Calculated properties

HISS predicts that a Si vacancy with added H near the interface of SiO2 on Si0.75Ge0.25(001) strained to Si (3.5 angstroms inside the Si0.75Ge0.25 from interface 1) (remark: one site in one model; a nearby site is lower; a lower state of another sort isn't counted; includes a wider rearrangement of the stack; the defect moves or rebonds away from this site; not checked against measurements) has a reaction energy ΔE of passivation by atom exchange with H2 molecules, for a Fermi level in the middle of the Si0.75Ge0.25 band gap (ΔE < 0 if exothermic) of -1.58 eV.